{"compound": "monoclinic Zr4Ni2In5", "space_group": "P2/m", "method": "r²SCAN", "unscreened plasma energy of free electrons [eV]": 2.84, "least unscreened plasma energy over polarisations [eV]": 2.18, "lowest plasmon [eV]": 14.04, "sunlight absorbed by an opaque piece [%]": 44, "daylight through a 10 nm film [%]": 21, "width of hyperbolic range [eV]": 0.00}
{"compound": "trigonal NaNpTiO6", "space_group": "P-31c", "system": "237Np Mössbauer spectrum", "method": "r²SCAN", "isomer shift against NpAl2 (Np) [mm/s]": -79, "quadrupole coupling (Np) [mm/s]": 70.84, "field gradient Vzz (Np) [×10²¹ V/m²]": 36.2, "field gradient's asymmetry (Np)": 0.00}